First-principles data

With DFT-HSE06, we obtain for As on Ga's site in wurtzite GaN in P63mc (charge +1, spin 1/2, about C3v symmetry, nucleus: Ga with 4 N at 1.93 to 2.01 Å, 3.86 Å from the atom with the most spin, mean of 6 alike) (remark: this charge is never the stable one; the isotropic part lacks core polarization) a principal ⁶⁹Ga hyperfine value (smallest in size) of -10.3 MHz, a principal ⁶⁹Ga hyperfine value (middle in size) of -11.3 MHz and a principal ⁶⁹Ga hyperfine value (largest in size) of -11.7 MHz.